Calculated properties

formula  space group  case  method  remark  result
(001) ThPo2Br2 surface  C2/m  20.2 Å slab  PBEsol  -  DOS near EF (about ±0.2 eV) 0.213 states/eV per atom
(10-10) Ti5Si surface  R32  7.2 Å slab  PBEsol  -  DOS near EF (about ±0.2 eV) 1.368 states/eV per atom
(110) La2O surface  P4/mmm  12.8 Å slab  r2SCAN+SOC  -  DOS near EF (about ±0.2 eV) 0.877 states/eV per atom
(100) Sr2Ir2Sn surface  C2/c  9.9 Å slab  r2SCAN  -  DOS near EF (about ±0.2 eV) 0.759 states/eV per atom
ZrCuSn  P63mc  (11-20) surface, 4.4 Å film  HSE06  -  DOS near EF (about ±0.2 eV) 0.487 states/eV per atom
AlCu  -  (010) thin film, around 8 Å in thickness, indices relative to the ordered structure's axes, outermost Al exchanged for Ti  optB86b-vdW  -  DOS near EF (about ±0.2 eV) 0.910 states/eV per atom
Sr6Rh2Ag  P-31m  -  BEEF-vdW  -  DOS near EF (about ±0.2 eV) 0.593 states/eV per atom
(100) Mg2Au2Ag3 surface  C2/m  8.8 Å slab  LDA  -  DOS near EF (about ±0.2 eV) 0.288 states/eV per atom
MgScNi  P4/mmm  -  PBEsol  -  DOS near EF (about ±0.2 eV) 0.676 states/eV per atom
LaCuCoP2  I-4m2  -  HSEsol  -  DOS near EF (about ±0.2 eV) 0.336 states/eV per atom
(100) La2Ru2Ga2C surface  C2/m  12.9 Å slab  N12  -  DOS near EF (about ±0.2 eV) 0.656 states/eV per atom
HfZrTiTe6  Cm  -  HSE06+D3(BJ)  -  DOS near EF (about ±0.2 eV) 0.187 states/eV per atom
MoVC2  P-3m1  -  r2SCAN-L  -  DOS near EF (about ±0.2 eV) 0.821 states/eV per atom; average electron speed at the Fermi level 2.807 10⁵ m/s
Cu8Ge  I4/mmm  -  HSE12s  -  DOS near EF (about ±0.2 eV) 0.204 states/eV per atom
(101) Zr3Fe2Au surface  P4/mmm  11.8 Å slab  PBEsol  doubtful  DOS near EF (about ±0.2 eV) 1.001 states/eV per atom
(110) In5S7 surface  C2/m  10.8 Å slab  r2SCAN  -  DOS near EF (about ±0.2 eV) 0.246 states/eV per atom
(101) ThCr2Si2-type BaRu2As2 surface  -  11.8 Å slab  r2SCAN+rVV10  -  DOS near EF (about ±0.2 eV) 0.572 states/eV per atom
(100) V4NiGa surface  Cmmm  9.8 Å slab  HSE06  -  DOS near EF (about ±0.2 eV) 0.607 states/eV per atom
9R Li  R-3m  (0001) surface, 5.0 Å film  r2SCAN+D4  -  DOS near EF (about ±0.2 eV) 0.502 states/eV per atom
Ag2CuAl2  Imm2  -  LDA  -  DOS near EF (about ±0.2 eV) 0.296 states/eV per atom
LuLaO2  R-3m  (11-20) surface, 6.7 Å film  r2SCAN  -  DOS near EF (about ±0.2 eV) 0.473 states/eV per atom
(100) Au3Ag surface  I4/mmm  6.1 Å slab  WC  -  DOS near EF (about ±0.2 eV) 0.268 states/eV per atom
NbRh  Pmma  (001) surface, 4.8 Å film  PBEsol  doubtful  DOS near EF (about ±0.2 eV) 0.884 states/eV per atom
(110) TaNb2Al surface  P4/mmm  11.9 Å slab  HSE06  -  DOS near EF (about ±0.2 eV) 0.560 states/eV per atom